{"formula": "h-boron nitride", "case": "nitrogen on the boron site, net spin 0 μB at charge 0 and 1 μB at charge -1", "xc": "r2SCAN meta-GGA", "remark": "the same atoms are lower as another defect; this method missed its lab check", "transition level above valence band (0/-1) [eV]": 4.44, "transition level below conduction band (0/-1) [eV]": 0.35}
{"formula": "cubic ordered AlSb0.75As0.25", "sg": "P-43m, cubic", "case": "interstitial copper, an ordered alloy", "xc": "r2SCAN+rVV10 with HSE06 band edges", "remark": "a lower state may be missing; spin-orbit coupling matters here, and is left out; less sure for a partly filled d or f shell", "transition level above valence band (+1/0) [eV]": 1.30, "transition level below conduction band (+1/0) [eV]": 0.13}
{"formula": "H_ad–Y_W complex, free-standing 2H-phase WS2 single layer", "xc": "dielectric-dependent range-separated hybrid r2SCAN", "remark": "the same atoms are lower as another defect; such values missed their lab check", "transition level above valence band (+1/0) [eV]": 0.35, "transition level below conduction band (+1/0) [eV]": 2.58, "transition level relative to the vacuum level (+1/0) [eV]": -6.08, "transition level above valence band (0/-1) [eV]": 1.29, "transition level below conduction band (0/-1) [eV]": 1.64, "transition level relative to the vacuum level (0/-1) [eV]": -5.14}
{"formula": "monoclinic HfO2", "sg": "P21/c", "case": "S on O's site next to a vacancy of O, on the O site with 3 Hf neighbours at a mean 2.08 Å and the O site with 3 Hf neighbours at a mean 2.08 Å, net spin 1 μB at charge -1 and 0 μB at charge -2", "xc": "HISS", "remark": "it has rearranged away from the named sites; one charge is never the lowest (negative U); this method missed its lab check", "transition level above valence band (-1/-2) [eV]": 6.15, "transition level below conduction band (-1/-2) [eV]": 0.43}